{"formula": "IrPtPd4Ge8", "sg": "P-1", "xc": "PET-OMat-S (machine-learned potential)", "VRH shear modulus G [GPa]": 46.51, "VRH Young's modulus [GPa]": 122.8, "highest Γ-point phonon frequency of the simulation cell [cm^-1]": 236.5, "mixing energy relative to PtPd2Ge4 and IrPd2Ge4 in the C2/m structure [meV/atom]": -0.194, "Poisson's ratio νH in the Hill approximation": 0.320, "longitudinal wave velocity of the polycrystalline aggregate [km/s]": 4.299}
{"formula": "HfSnPtSe6", "sg": "Cm", "case": "2D sheet, 1-layer slab", "xc": "r2SCAN+D3(BJ)", "IP [eV]": 5.93}
{"formula": "Y2NiGe3", "sg": "P6/mmm", "case": "iron substitutional on nickel (Fe(Ni)), 1 of 4 replaced", "xc": "PBEsol", "substitutional energy [eV]": 1.13}
{"formula": "Ga3PAsSb", "sg": "Pmn2_1", "case": "lead substitutional on gallium (Pb(Ga)) (next to 1 As, 2 P and 1 Sb), 1 of 12 replaced", "xc": "PBEsol", "remark": "doubtful", "substitutional energy [eV]": 1.48}
{"formula": "TaWMo3S10", "sg": "Cm", "xc": "HSE06+D3(BJ)", "N(E) within ~0.4 eV of EF [states/eV per atom]": 0.167}
{"formula": "Sc5C", "sg": "R-3m", "case": "boron substitutional on carbon (B(C)), 1 of 4 replaced", "xc": "r2SCAN", "substitutional energy [eV]": 1.74}
{"formula": "BaRu2O8", "sg": "C2/m", "case": "(110) surface, 9.4 Å film", "xc": "r2SCAN", "max. atomic spin moment ms [Bohr magnetons]": 0.497}
{"formula": "Sc2ZrIn (100) surface", "sg": "I-4m2", "case": "4.3 Å thick film", "xc": "r2SCAN", "surface energy γ [J m-2]": 1.27}
{"formula": "Ta2NbW5", "sg": "P-4m2", "case": "Ti substituting for Nb, 1 in 4", "xc": "r2SCAN+SOC", "remark": "doubtful: it includes the strain energy of another functional's geometry", "substitutional energy [eV]": 0.14}
{"formula": "ordered UMo0.5W0.5N4", "sg": "I4/mmm", "xc": "r2SCAN+SOC", "formation enthalpy [eV per atom]": -0.55}
{"formula": "BaTeI", "sg": "Immm", "xc": "PBEsol", "lowest ω_opt(Γ) (< 0 if imaginary) [cm^-1]": 23.90}
{"formula": "TiNi2Sn", "sg": "Fm-3m", "case": "tantalum substitutional on titanium (Ta(Ti)), 1 of 8 replaced", "xc": "optPBE-vdW", "substitutional energy [eV]": 0.92}
{"formula": "Hg3ZrSe2Br6 (001) surface", "sg": "P2_1/c", "case": "6.8 Å thick film", "xc": "HSE06", "IP [eV]": 6.11}
{"formula": "Hf2Sn2PtSe10", "case": "As substituting for Se (site 3 of 10) in a sheet, 5% As", "xc": "r2SCAN+D3(BJ)", "WF [eV]": 5.79}
{"formula": "Ba8AgAs5", "sg": "I-4", "case": "germanium substitutional on arsenic (Ge(As)) (site 1 of 2), 10% Ge doping", "xc": "MS1", "remark": "doubtful: differences from other cells or methods may come from unequal k-meshes, smearings or other settings", "max. atomic spin moment ms [Bohr magnetons]": 0.257}
{"formula": "ScSeS (100) surface", "sg": "P-1", "case": "14.9 Å thick film", "xc": "HSE12", "calculated Eg^dir [eV]": 1.907}
{"formula": "Hf2WTiO8", "sg": "Immm", "xc": "PBEsol", "longitudinal wave velocity of the polycrystalline aggregate [km/s]": 6.388, "aggregate shear-wave velocity VS [km/s]": 3.238, "θD from the mean sound velocity [K]": 476.2}
{"formula": "TiFeIrGa", "sg": "F-43m", "case": "platinum substitutional on iridium (Pt(Ir)), 1 of 8 replaced", "xc": "SCAN+rVV10", "remark": "doubtful: it includes the strain energy of another functional's geometry", "substitutional energy [eV]": 0.30}
{"formula": "BaSnCuSe3", "case": "(001) film, about 9 Å thick (on the ordered crystal's own axes)", "xc": "N12-SX", "WF [eV]": 4.72}
{"formula": "GdH3", "sg": "P-3c1", "case": "neutral H vacancy (5-fold site), 24-atom cell", "xc": "HISS", "remark": "doubtful", "electron spin polarization in an energy window around EF [%]": 76.59}
{"formula": "Li2MnTeO6", "sg": "C2", "case": "neutral Li vacancy (6-fold site), 30-atom cell", "xc": "RS-DDH", "calculated widest band gap in the vicinity of the Fermi level [eV]": 2.859, "calculated electronic gap between occupied and empty levels [eV]": 0.000, "total spin magnetic moment of the cell [Bohr magnetons]": 8, "max. atomic spin moment ms [Bohr magnetons]": 2.925}
{"formula": "Sc2HfIn3 (101) surface", "sg": "P4/mmm", "case": "6.1 Å thick film", "xc": "PET-OMAD-S (machine-learned potential)", "surface energy γ [J m-2]": 1.43}
{"formula": "Mg2ScTaO6", "sg": "R3", "case": "neutral vacant scandium site (Va(Sc)), 40-atom host supercell, chemical potentials taken from the elemental phases", "xc": "LDA", "remark": "doubtful: it includes the strain energy of another functional's geometry", "formation energy [eV]": 14.46}
{"formula": "HfPdAgAl", "sg": "F-43m", "case": "(110) surface, 11.4 Å film", "xc": "HSE06", "N(E) within ~0.2 eV of EF [states/eV per atom]": 0.382}